Computed values

N on O's site near the interface of amorphous Al2O3 on amorphous InGaZnO4, 2.7 Å into the amorphous InGaZnO4 from interface 2 by r2SCAN meta-GGA (remark: one site in one model; a metastable level in HSE06; the glass itself may hold the carrier; includes a wider rearrangement of the stack; the same calculation in HSE06 missed its lab check) -> transition level above valence band of amorphous InGaZnO4 (+2/+1) 1.24 eV, transition level above valence band of amorphous InGaZnO4 (+1/0) 1.48 eV, transition level above valence band of amorphous InGaZnO4 (0/-1) 0.55 eV
complex of one oxygen vacancy and 2 chlorine atoms near the a-SiO2/a-InGaZnO4 interface, distance from interface 1 into the amorphous InGaZnO4: 0.8 Å by r2SCAN meta-GGA (remark: one site in one model; a metastable level in HSE06; includes a wider rearrangement of the stack; its depth differs with its charge; the same calculation in HSE06 missed its lab check) -> transition level above valence band of amorphous InGaZnO4 (+2/+1) 0.24 eV